compound, symmetry, case, functional, remark, result
NdNiB5O10 (10-1), P2_1/c, "terminated by O over B (out of BO), half a layer of O, O (out of BO) and O", r2SCAN+U, 4f levels left out, filled surface-state level above E_v 1.35 eV; direction-averaged surface stress (tensile positive) 1.4 N/m
orthorhombic perovskite NaUO3 (100), -, terminated by 2 O over NaO, r2SCAN+U, -, filled surface-state level above E_v 0.38 eV; direction-averaged surface stress (tensile positive) -0.2 N/m
TmWO4Cl, P-1, "(010) surface, ending in Cl over O", r2SCAN, 4f levels left out, filled surface-state level above E_v 0.14 eV; direction-averaged surface stress (tensile positive) 0.4 N/m
PrVO3 (111), P2_1/c, terminated by 4 O over O, r2SCAN+U, 4f levels left out, filled surface-state level above E_v 0.12 eV; direction-averaged surface stress (tensile positive) 1.2 N/m
Cu2MgSiSe2S2 (30-1), C2, terminated by CuSeS over MgSi, r2SCAN, -, filled surface-state level above E_v 0.20 eV; energy separation of unfilled surface states below the conduction-band bottom 0.92 eV; direction-averaged surface stress (tensile positive) 0.5 N/m
Ba2Ca(HPO4)2(H2PO4)2, P21/c, "(011) surface, ending in BaHO2 over HO", r2SCAN, -, filled surface-state level above E_v 0.20 eV; energy separation of unfilled surface states below the conduction-band bottom 0.46 eV; direction-averaged surface stress (tensile positive) 0.6 N/m
ZnH2Se2O8 (010), P2_1/c, "terminated by O (out of 3 O) over Se, 2 O (out of 3 O), O and ZnH", r2SCAN, -, filled surface-state level above E_v 0.84 eV; direction-averaged surface stress (tensile positive) -0.2 N/m
BiScO4 (010), P2/c, terminated by 2 O over Sc, r2SCAN, -, filled surface-state level above E_v 0.16 eV; direction-averaged surface stress (tensile positive) 1.3 N/m
Ba2LaBiO6, C2/m, "(001) surface, ending in half a plane of La over O", r2SCAN, -, filled surface-state level above E_v 0.15 eV; direction-averaged surface stress (tensile positive) 0.7 N/m
Sr3Sc2O6, I4/mmm, "(103) surface, ending in Sr over 2 O", r2SCAN, -, filled surface-state level above E_v 0.25 eV; energy separation of unfilled surface states below the conduction-band bottom 0.92 eV; direction-averaged surface stress (tensile positive) 0.1 N/m
Sr6YGa(BO3)6, R-3, "(3-2-12) surface, ending in O over O and 2 O", r2SCAN, -, filled surface-state level above E_v 1.22 eV; energy separation of unfilled surface states below the conduction-band bottom 0.69 eV; direction-averaged surface stress (tensile positive) -0.6 N/m
Li5La5Si4N12 (100), P-4b2, terminated by Si over LiN, r2SCAN, -, filled surface-state level above E_v 0.27 eV; energy separation of unfilled surface states below the conduction-band bottom 0.13 eV; direction-averaged surface stress (tensile positive) 0.7 N/m
GaTaF6, Fm-3m, "(110) surface, ending in 2 F over GaTaF2", r2SCAN, -, filled surface-state level above E_v 0.59 eV; direction-averaged surface stress (tensile positive) 0.4 N/m
Ni2FeO2(BO3), Pbam, "(111) surface, ending in FeO (out of FeO2B) over O, OB (out of FeO2B) and Ni2O4", r2SCAN+U, -, filled surface-state level above E_v 0.16 eV; energy separation of unfilled surface states below the conduction-band bottom 0.79 eV; direction-averaged surface stress (tensile positive) 0.5 N/m
LiPdGaF6 (10-10), P-31c, terminated by LiF2 (out of LiGaF4) over GaF2 (out of LiGaF4) and Pd2F4, r2SCAN, -, filled surface-state level above E_v 0.26 eV; energy separation of unfilled surface states below the conduction-band bottom 0.72 eV; direction-averaged surface stress (tensile positive) 0.2 N/m
rhombohedral LaFeO3 (10-14), -, terminated by O over LaFeO, r2SCAN+U, -, filled surface-state level above E_v 0.14 eV; direction-averaged surface stress (tensile positive) 1.4 N/m